## anatase TiO2 with 1 Sc for Ti and 1 Cl for O in 8 formula units, lowest arrangement found, stress-free, space group P1
r²SCAN+rVV10 results
remark: not checked against measurements; functionals give different space groups
effective coordination number of Sc: 5.8
largest displacement of Sc from its ideal site: 0.13 Å
largest displacement of O from its ideal site: 0.34 Å
largest displacement of Cl from its ideal site: 0.86 Å

## scandium-doped tetragonal Hf₀.₅Zr₀.₅O₂ (space group P42/nmc) with Sc on 6.25% of its cation sites and compensating vacancies on 1.56% of its O sites, ε_xx = ε_yy = 0% referred to the polar phase's (001) plane, this phase's own lowest-energy orientation, one SQS realization, Hf₁₅Zr₁₅Sc₂O₆₃
r²SCAN+rVV10 results
effective coordination number of Sc: 6.1
mean bond length of Sc: 2.146 Å
effective coordination number of Hf: 6.4
mean bond length of Hf: 2.128 Å
effective coordination number of Zr: 6.5
mean bond length of Zr: 2.152 Å

## rutile TiO₂ with 2 Sc_Ti and 1 V_O per 8-f.u. cell, most stable configuration found, (001)-oriented film, -2% in-plane biaxial strain, Imm2 symmetry
r²SCAN+rVV10 results
remark: not checked against measurements
effective coordination number of Sc: 6
largest displacement of Sc from its ideal site: 0.08 Å
largest displacement of O from its ideal site: 0.17 Å

## monoclinic (P21/c) HfO2 with Sc on 6.25% of the cation sites and compensating vacancies on 1.56% of the O sites, clamped to the polar phase's (001) plane at +3% biaxial strain, in its own lowest orientation, one quasi-random Hf30Sc2O63 cell
r²SCAN+rVV10 results
effective coordination number of Sc: 6.0
mean bond length of Sc: 2.130 Å
effective coordination number of Hf: 6.6
mean bond length of Hf: 2.128 Å
effective coordination number of O: 3.4
mean bond length of O: 2.130 Å

## P21/c ZrO₂ with 6.25% of the cations replaced by Sc and 6.25% by Ta, cell and ions relaxed to zero stress, single Zr₂₈Sc₂Ta₂O₆₄ SQS cell
r²SCAN+rVV10 results
effective coordination number of Sc: 6.5
mean bond length of Sc: 2.150 Å
effective coordination number of Zr: 6.7
mean bond length of Zr: 2.140 Å
effective coordination number of Ta: 6.7
mean bond length of Ta: 2.046 Å

## scandium-doped tetragonal HfO₂ (space group P42/nmc) with Sc on 12.5% of its cation sites and compensating vacancies on 3.12% of its O sites, cell and ions relaxed to zero stress, single Hf₂₈Sc₄O₆₂ SQS cell
r²SCAN+rVV10 results
remark: the tetragonal cell is distorted, and is tetragonal only on average
effective coordination number of Sc: 5.8
mean bond length of Sc: 2.123 Å
effective coordination number of Hf: 6.8
mean bond length of Hf: 2.139 Å
effective coordination number of O: 3.5
mean bond length of O: 2.139 Å

## tetragonal P42/nmc Hf₀.₅Zr₀.₅O₂ with Sc and Ta substituting 12.5% and 12.5% of the cations, respectively, cell and ions relaxed to zero stress, single Hf₁₂Zr₁₂Sc₄Ta₄O₆₄ SQS cell
r²SCAN+rVV10 results
effective coordination number of Sc: 6.3
mean bond length of Sc: 2.148 Å
effective coordination number of Hf: 6.6
mean bond length of Hf: 2.133 Å
effective coordination number of Zr: 6.5
mean bond length of Zr: 2.140 Å

## monoclinic (P21/c) Hf0.75Zr0.25O2 with Sc on 6.25% of the cation sites and compensating vacancies on 1.56% of the O sites, stress-free, one quasi-random Hf23Zr7Sc2O63 cell
r²SCAN+rVV10 results
effective coordination number of Sc: 6.1
mean bond length of Sc: 2.126 Å
effective coordination number of Hf: 6.7
mean bond length of Hf: 2.126 Å
effective coordination number of Zr: 6.5
mean bond length of Zr: 2.129 Å

## wurtzite AlN alloyed with Sc at 50% of cation sites, where Sc-containing and Sc-free basal cation planes alternate, no external stress, supercell composition Al₂₄Sc₂₄N₄₈
r²SCAN+rVV10 results
effective coordination number of Sc: 3.9
mean bond length of Sc: 2.042 Å
effective coordination number of Al: 3.9
mean bond length of Al: 1.946 Å
effective coordination number of N: 3.8
mean bond length of N: 1.988 Å

## vacancy-compensated Sc-doped Pca2₁ Hf₀.₅Zr₀.₅O₂, Sc on 12.5% of cation sites and vacancies on 3.12% of O sites, (111) epitaxial film, +2% biaxial strain, alloy modeled by one Hf₁₄Zr₁₄Sc₄O₆₂ SQS
r²SCAN+rVV10 results
remark: the polar phase is strongly distorted
effective coordination number of Sc: 5.9
mean bond length of Sc: 2.138 Å
effective coordination number of Hf: 6.5
mean bond length of Hf: 2.131 Å
effective coordination number of Zr: 6.4
mean bond length of Zr: 2.146 Å

## Y,Sc-codoped m-Hf₀.₅Zr₀.₅O₂ (P21/c), 3.12% Y and 3.12% Sc per cation site, compensating V_O on 1.56% of O sites, cell and ions relaxed to zero stress, single Hf₁₅Zr₁₅YScO₆₃ SQS cell
r²SCAN+rVV10 results
effective coordination number of Sc: 5.9
mean bond length of Sc: 2.111 Å
effective coordination number of O: 3.4
mean bond length of O: 2.135 Å

## non-polar orthorhombic (Pbcn) HfO2 with Sc on 6.25% of the cation sites, compensating vacancies on 1.56% of the O sites and uncompensated vacancies on 3.12% of the O sites, cell and ions relaxed to zero stress, single Hf₃₀Sc₂O₆₁ SQS cell
r²SCAN+rVV10 results
effective coordination number of Sc: 5.4
mean bond length of Sc: 2.081 Å
effective coordination number of Hf: 5.6
mean bond length of Hf: 2.077 Å
effective coordination number of O: 2.9
mean bond length of O: 2.078 Å

## perovskite LaScO3, (001) film at -3% biaxial strain, space group P21/m
r²SCAN+rVV10 results
remark: not checked against measurements
effective coordination number of Sc: 5.9
largest displacement of Sc from its ideal site: 0.00 Å
largest displacement of O from its ideal site: 0.60 Å

## vacancy-compensated Sc-doped Pca2₁ ZrO₂, Sc on 6.25% of cation sites and vacancies on 1.56% of O sites, ε_xx = ε_yy = -1% referred to the polar phase's (111) plane, this phase's own lowest-energy orientation, one SQS realization, Zr₃₀Sc₂O₆₃
r²SCAN+rVV10 results
effective coordination number of Sc: 6.3
mean bond length of Sc: 2.132 Å
effective coordination number of Zr: 6.7
mean bond length of Zr: 2.137 Å
effective coordination number of O: 3.4
mean bond length of O: 2.135 Å

## vacancy-compensated Sc-doped Pca2₁ HfO₂, Sc on 12.5% of cation sites and vacancies on 3.12% of O sites, (111) epitaxial film, -2% biaxial strain, alloy modeled by one Hf₂₈Sc₄O₆₂ SQS
r²SCAN+rVV10 results
effective coordination number of Sc: 6.1
mean bond length of Sc: 2.115 Å
effective coordination number of Hf: 6.6
mean bond length of Hf: 2.114 Å
effective coordination number of O: 3.4
mean bond length of O: 2.114 Å

## Sc/Nb-codoped ZrO₂ in the antipolar Pbca phase, 3.12 cation% Sc and 3.12 cation% Nb, cell and ions relaxed to zero stress, single Zr₃₀ScNbO₆₄ SQS cell
r²SCAN+rVV10 results
effective coordination number of Sc: 6.8
mean bond length of Sc: 2.170 Å
effective coordination number of Zr: 6.8
mean bond length of Zr: 2.148 Å
effective coordination number of Nb: 6.6
mean bond length of Nb: 2.051 Å